Computed values

| formula | space group | case | theory | remark | ionization potential (IP) [eV] |
|---|---|---|---|---|---|
| monoclinic Cd3SSe2 | Cc | (010) face, 12.7 Å film | OFR2 | - | 5.71 |
| tetragonal SnAuSb2 | I-42d | (110) face, 9.0 Å film | HISS | - | 4.81 |
| orthorhombic GaInS2Se | Cmc2_1 | free-standing 2D crystal, 1 layer | HSEsol | - | 7.25 |
| tetragonal Bi2AlGa | I-42d | (110) face, 9.0 Å film | r²SCAN | - | 4.36 |
| orthorhombic VOF3 | Cmc2_1 | free-standing 2D crystal, 2 layers | LDA | - | 10.15 |
| MgPb2SnSe4 | C2/m | (010) surface, 8.3 Å film | r²SCAN | - | 4.79 |
| Ba2OHI | - | (100)-oriented slab, about 12 Å thick (on the ordered crystal's own axes), with Pb for the outermost Ba | HSE06 | - | 5.11 |
| KNaEuNbO5 | P4/nmm | (100) surface, 5.6 Å film | HSEsol | - | 6.12 |
| monoclinic HgTl2Br4 | C2/m | (100) face, 11.8 Å film | HSEsol | - | 6.42 |
| MgCd2S2Se | Imm2 | (100) surface, 4.1 Å film | HSE06 | - | 6.65 |
| sigma-Ni2P2O7 | P21/c | (010) surface, 4.9 Å film | HISS | not the ground state | 9.02 |
| β-NaFeO2-type CdGeN2 | - | (010) face, 10.3 Å film | r²SCAN | - | 5.90 |
| cubic FeLaF6 | Fm-3m | (001) face, 4.3 Å film | HSE06 | - | 8.19 |
| trigonal Bi2UO6 | P-3m1 | (11-20) face, 3.9 Å film | PBEsol | - | 6.18 |
| monoclinic FrSeO2F | P2_1/m | (010) face, 16.5 Å film | r²SCAN | doubtful: the cell isn't fully relaxed | 6.78 |
| orthorhombic ReLi5N4 | Pmmn | (010) face, 13.4 Å film | LDA | - | 4.36 |
| tetragonal WCaO4 | I4_1/amd | (100) face, 11.0 Å film | TASK | - | 7.87 |
| orthorhombic CsO2Cl | Cmcm | (100) face, 16.2 Å film | HSE06 | - | 5.82 |
| scheelite-type LuVO4 | I41/a | (101) surface, 9.0 Å film | HSE06 | - | 7.11 |
| tetragonal GeTe2 | I-42d | (110) face, 10.3 Å film | SCAN | - | 5.23 |
| tetragonal Pb2SSe | P4/nmm | (101) face, 12.3 Å film | r²SCAN | - | 4.72 |
| monoclinic Ag2BaSiS2Te2 | C2 | (100) face, 14.2 Å film | HSE12s | doubtful: the cells may differ in a second way, such as a distortion that only some of them made, so their differences needn't come from the stated change | 5.76 |
| monoclinic SnHfSe4 | P2_1/m | free-standing 2D crystal, 1 layer | r2SCAN+D3(BJ) | - | 6.14 |
| tetragonal AlTlPo2 | I4/mcm | (101) face, 8.1 Å film | mTASK | - | 4.77 |
| trigonal Ag2CaS2 | P-3m1 | (11-20) face, 10.3 Å film | MS2 | - | 4.82 |
| monoclinic YCaO2Cl | C2/m | (010) face, 7.9 Å film | PBEsol | - | 5.25 |
| orthorhombic Au3Rb5O2 | Pbam | (100) face, 11.0 Å film | HSE06 | - | 3.34 |
| tetragonal AlNiNO | P4/nmm | (101) face, 6.3 Å film | HSE06 | - | 4.30 |
| tetragonal Hg2Mg3Se5 | I-4m2 | (100) face, 4.3 Å film | HISS | - | 6.32 |
| IrBiS | Pca21 | (100) surface, 12.3 Å film | MVS | - | 4.82 |
| monoclinic Ge2Si2C | Cm | (010) face, 3.6 Å film | r²SCAN | - | 5.02 |
| monoclinic Pt2SnTiSe8 | Cm | free-standing 2D crystal, 2 layers | rVV10 | - | 5.44 |